LAK on r2SCAN geometries gives an O atom (bonded to 2 Ga and 1 Zn; 2.92 Å from the defect) at an O vacancy (charge 0; the missing O was bonded to 3 Ga; nearest metals Ga at 1.6 Å, Ga at 1.7 Å, Zn at 3.4 Å, Zn at 3.4 Å and Ga at 3.5 Å) in amorphous Ga-Zn-O with Ga:Zn = 2:1 (remark: such values missed their lab check; a learned potential made the glass; includes a lasting rearrangement of the glass; the sign means little, as η is near 1) a NQCC C_Q for ¹⁷O of -4.06 MHz.

LAK on r2SCAN geometries gives an O atom (bonded to 4 In; 3.41 Å from the defect) at an O vacancy with one H 2.6 Å away (charge -1; as H on metal; the missing O was bonded to 3 In; the metals nearest to the vacant site are In at 1.6 Å, In at 2.2 Å, In at 2.5 Å, In at 2.8 Å and Ga at 3.0 Å) in amorphous In-Ga-O with In:Ga = 3:1 (remark: such values missed their lab check; a learned potential made the glass; it may ionize in a larger cell; metals trap two of the electrons, and in HSE06 such forms are almost never as stable as charge +1) a NQCC C_Q for ¹⁷O of -1.33 MHz.

r²SCAN gives an O atom (bonded to 3 Ga; 2.69 Å from the defect) at an O vacancy holding one H (charge +1; as H on metal; the missing O was bonded to 3 Ga; nearest metals Ga at 1.8 Å, Ga at 2.1 Å, Ga at 2.4 Å, Ga at 3.2 Å and Ga at 3.5 Å) in amorphous Ga2O3 (remark: such values missed their lab check; a learned potential made the glass) a NQCC C_Q for ¹⁷O of 4.87 MHz and an EFG tensor asymmetry of 0.39.

LAK on r2SCAN geometries predicts that an O atom (bonded to 2 Ga and 1 Zn; 3.13 Å from the defect) at an O vacancy (charge +2; the missing O was bonded to 3 Ga; nearest metals Ga at 1.7 Å, Ga at 2.4 Å, Ga at 2.7 Å, Ga at 2.9 Å and Ga at 3.2 Å) in amorphous Ga-Zn-O with Ga:Zn = 5:1 (remark: such values missed their lab check; a learned potential made the glass) has a NQCC C_Q for ¹⁷O of 5.98 MHz.

r²SCAN predicts that an O atom (bonded to 1 Ga and 2 Zn at 1.80 to 1.95 Å) in amorphous Ga-Zn-O with Ga:Zn = 1:2 (quenched structure 6, no defects) (remark: such values missed their lab check; a learned potential made the glass) has a NQCC C_Q for ¹⁷O of 4.06 MHz and an EFG tensor asymmetry of 0.64.

HSE06 on r2SCAN geometries gives an O atom (bonded to 1 In and 3 Zn; 2.86 Å from the defect) at an O vacancy (charge +2; the missing O was bonded to 4 In; nearest metals In at 2.6 Å, In at 2.7 Å, In at 2.7 Å, In at 2.8 Å and Zn at 3.4 Å) in amorphous In-Zn-O with In:Zn = 1:1 (remark: such values missed their lab check; a learned potential made the glass; includes a lasting rearrangement of the glass) a NQCC C_Q for ¹⁷O of -4.30 MHz.

r²SCAN predicts that an O atom (bonded to 1 In, 2 Ga and 1 Zn at 1.86 to 2.45 Å) in non-crystalline In–Ga–Zn oxide with [In]:[Ga]:[Zn] = 1:3:2 (quenched structure 8, no defects) (remark: such values missed their lab check; a learned potential made the glass; the sign means little, as η is near 1) has a NQCC C_Q for ¹⁷O of 2.04 MHz and an EFG tensor asymmetry of 0.95.

LAK on r2SCAN geometries predicts that an O atom (bonded to 1 In and 2 Ga; 3.51 Å from the defect) at an O vacancy (charge 0; the missing O was bonded to 1 In and 2 Ga; nearest metals Ga at 1.7 Å, Ga at 1.8 Å, In at 2.6 Å, In at 3.2 Å and Zn at 3.5 Å) in non-crystalline In–Ga–Zn oxide with [In]:[Ga]:[Zn] = 2:3:1 (remark: such values missed their lab check; a learned potential made the glass) has a NQCC C_Q for ¹⁷O of 4.37 MHz.

HSE06 on r2SCAN geometries predicts that an O atom (bonded to 1 In and 3 Zn; 2.95 Å from the defect) at interstitial H (charge -1; as a hydroxyl; nearest metals Zn at 2.5 Å, Zn at 2.5 Å, Zn at 2.5 Å, Zn at 2.6 Å and Zn at 3.1 Å) in amorphous In-Zn-O with In:Zn = 1:5 (remark: such values missed their lab check; a learned potential made the glass; it may ionize in a larger cell; metals trap two of the electrons, and in HSE06 such forms are almost never as stable as charge +1; the sign means little, as η is near 1) has a NQCC C_Q for ¹⁷O of 1.65 MHz.

r²SCAN gives an O atom (bonded to 3 Ga; 3.65 Å from the defect) at interstitial H (charge -1; as H on metal; nearest metals Zn at 1.7 Å, Zn at 1.7 Å, Zn at 3.2 Å, Ga at 3.3 Å and Ga at 3.3 Å) in amorphous Ga-Zn-O with Ga:Zn = 1:1 (remark: such values missed their lab check; a learned potential made the glass; usually not the lowest form at this charge) a NQCC C_Q for ¹⁷O of 5.41 MHz and an EFG tensor asymmetry of 0.33.

r²SCAN gives an O atom (bonded to 1 In and 2 Ga; 3.72 Å from the defect) at interstitial H (charge -1; as a hydroxyl; nearest metals Ga at 2.3 Å, In at 2.7 Å, Zn at 2.7 Å, In at 2.9 Å and In at 3.0 Å) in non-crystalline In–Ga–Zn oxide with [In]:[Ga]:[Zn] = 2:1:3 (remark: such values missed their lab check; a learned potential made the glass; the structure isn't a minimum in HSE06; it may ionize in a larger cell; metals trap two of the electrons, and in HSE06 such forms are almost never as stable as charge +1) a NQCC C_Q for ¹⁷O of 3.76 MHz and an EFG tensor asymmetry of 0.28.

HSE06 on r2SCAN geometries gives an O atom (bonded to 2 In, 1 Ga and 1 Zn; 2.85 Å from the defect) at an O vacancy with one H 2.3 Å away (charge -1; as H on metal; the missing O was bonded to 2 In and 1 Zn; the metals nearest to the vacant site are In at 1.6 Å, In at 1.8 Å, Zn at 2.3 Å, Zn at 2.8 Å and Zn at 3.3 Å) in non-crystalline In–Ga–Zn oxide with [In]:[Ga]:[Zn] = 2:1:2 (remark: such values missed their lab check; a learned potential made the glass; metals trap two of the electrons, and in HSE06 such forms are almost never as stable as charge +1) a NQCC C_Q for ¹⁷O of 2.51 MHz.

r²SCAN gives an O atom (bonded to 2 In and 1 Ga; 3.99 Å from the defect) at an O vacancy holding one H (charge +1; as H on metal; the missing O was bonded to 4 In; nearest metals In at 2.2 Å, In at 2.2 Å, In at 2.5 Å, In at 2.6 Å and Ga at 3.6 Å) in amorphous In-Ga-O with In:Ga = 2:1 (remark: such values missed their lab check; a learned potential made the glass) a NQCC C_Q for ¹⁷O of 5.77 MHz and an EFG tensor asymmetry of 0.40.

r²SCAN predicts that an O atom (bonded to 3 In and 1 Ga; 3.96 Å from the defect) at an O vacancy (charge 0; the missing O was bonded to 3 In; nearest metals In at 1.9 Å, In at 1.9 Å, In at 2.5 Å, In at 3.0 Å and Ga at 3.4 Å) in non-crystalline In–Ga–Zn oxide with [In]:[Ga]:[Zn] = 3:2:1 (remark: such values missed their lab check; a learned potential made the glass) has a NQCC C_Q for ¹⁷O of 3.29 MHz and an EFG tensor asymmetry of 0.32.

r²SCAN gives an O atom (bonded to 2 In and 2 Zn at 2.02 to 2.15 Å) in amorphous In-Zn-O with In:Zn = 1:2 (quenched structure 5, no defects) (remark: such values missed their lab check; a learned potential made the glass) a NQCC C_Q for ¹⁷O of -2.18 MHz and an EFG tensor asymmetry of 0.59.

LAK on r2SCAN geometries predicts that an O atom (bonded to 1 In and 2 Ga; 3.18 Å from the defect) at an O vacancy holding two H (charge 0; as two H on metals; the missing O was bonded to 1 In, 1 Ga and 1 Zn; nearest metals Zn at 1.8 Å, Ga at 2.1 Å, In at 2.6 Å, Ga at 3.1 Å and Ga at 3.2 Å) in amorphous In-Ga-Zn oxide (In:Ga:Zn = 1:2:1) (remark: such values missed their lab check; a learned potential made the glass) has a NQCC C_Q for ¹⁷O of 4.86 MHz.